HfO2 [Pca21], interstitial H next to interstitial O, charge -1, at a 3-fold site of O, C1 symmetry, atom: the defect's O, with 1 H, 3 Hf and 4 O as neighbours by DFT-r2SCAN → single-atom (Einstein) wavenumber (stiffest axis, with all other atoms held) 909 cm-1, single-atom (Einstein) wavenumber (middle axis, with all other atoms held) 576 cm-1, single-atom (Einstein) wavenumber (softest axis, with all other atoms held) 438 cm-1
Ti(NMe2)4 adsorbed on bare Si0.5Ge0.5(100), with buckled dimers (p(2×2)), molecular adsorbate, areal density 0.82 nm⁻² by r²SCAN+rVV10 (remark: partly dissociated, with a bond stretched by over 18%; one random arrangement of the alloy) → net Bader charge on the adsorbate -0.45 e, vacuum level shift on adsorption -1.53 eV
a-InGaZnO (In:Ga:Zn = 3:2:1), O atom (neighbours Ga at 1.87 Å (which has 4 O), Zn at 1.95 Å (4 O), In at 2.07 Å (4 O); 3.2 Å from the defect) at an O vacancy (charge +2; the missing O was bonded to 1 In and 2 Ga; nearest metals In at 1.9 Å, Ga at 2.2 Å, Ga at 2.7 Å, Ga at 3.4 Å and Ga at 3.5 Å) by r²SCAN ΔSCF (remark: not checked against measurements; a learned potential made the glass; includes a lasting rearrangement of the glass; without the cell's charged background, about 0.2 eV higher per unit of positive charge) → core-level O 1s binding-energy shift (relative to its element's mean in the defect-free film) 0.54 eV
4H-SiC [P63mc], Be on Si's site next to F on C's site, in its lowest form at each charge by DD-r²SCAN (remark: not checked against measurements) → lowest principal value of the elastic dipole (positive if it expands the crystal) (charge -1, Fermi level at the valence band top) -12.5 eV, middle principal value of the elastic dipole (positive if it expands the crystal) (charge -1, Fermi level at the valence band top) 5.4 eV, highest principal value of the elastic dipole (positive if it expands the crystal) (charge -1, Fermi level at the valence band top) 17.3 eV
amorphous In-Zn oxide (In:Zn = 1:5), Zn atom (bonded to 4 O; 3.97 Å from the defect) at an O vacancy holding one H (charge -1; as H on metal; the missing O was bonded to 4 Zn; nearest metals Zn at 1.7 Å, Zn at 1.8 Å, Zn at 1.9 Å, Zn at 2.1 Å and Zn at 3.2 Å) by LAK on r²SCAN geometries (remark: such values missed their lab check; a learned potential made the glass; it may ionize in a larger cell; metals trap two of the electrons, and in HSE06 such forms are almost never as stable as charge +1) → quadrupole coupling C_Q of ⁶⁷Zn 21.4 MHz
amorphous Al2O3 with 7.2 OH per nm², O atom (bonded to C and Hf, and to Al of the surface) of intact adsorbed Hf(OiPr)4, coverage 0.45 per nm² by r²SCAN ΔSCF on r²SCAN+rVV10 geometries (remark: not checked against measurements; one small patch, and a learned potential made the glass; the surface is metastable, as it has a lower form) → core-level O 1s binding-energy shift (relative to O bonded to C and Hf in gaseous Hf(OiPr)4) -0.12 eV, initial-state part of the O 1s shift (relative to O bonded to C and Hf in gaseous Hf(OiPr)4) 0.38 eV, final-state (screening) part of the O 1s shift (relative to O bonded to C and Hf in gaseous Hf(OiPr)4) -0.50 eV
α-cristobalite SiO2(101) surface with 4.9 single silanol groups per nm², band of the antisymmetric C-H stretch of CH3 bonded to C (4 modes per cell) at the reacting site after the step O-SiMe3* + SiH2(NEt2)2 → O-SiH2(NEt2)* + SiMe3(NEt2) (earlier: SiMe3(NMe2) binds at O-H and loses NMe2 as HNMe2), A_cell = 1.6 nm² by r²SCAN+rVV10 (remark: such values missed their lab check in r2SCAN+rVV10; the product may have lower forms) → harmonic wavenumber (intensity-weighted mean) 3098 cm-1, anharmonic wavenumber (Morse estimate) 2970 cm-1, harmonic wavenumber with D in place of H 2294 cm-1
O vacancy close to the GaN(0001)/Al2O3 interface, depth 2.7 Å in a-Al2O3 from interface 1 with the Ga face (0001) of GaN by HISS (remark: one site in one model; shallow levels aren't counted; includes a wider rearrangement of the stack; a nearby site is lower; a lower state of another sort isn't counted; a lower structure may be missing) → stable charge with the Fermi level at the VBM of GaN 2 e, stable charge with the Fermi level at the CBM of GaN 0.00 e